Task: estimate the r²SCAN+rVV10 result for an S atom (bonded to H and C, and to Ge of the surface) of intact adsorbed MeSH on bare Ge(100), with buckled dimers (p(2×2)) (coverage 0.78 per nm²).
Answer: internuclear distance of the sulfur-hydrogen bond 1.36 Å, internuclear distance of the sulfur-carbon bond 1.81 Å, interatomic distance of the S-Ge bond (adsorbate to substrate) 2.45 Å and perpendicular height above the outermost heavy atom of the adsorbate-free substrate 1.7 Å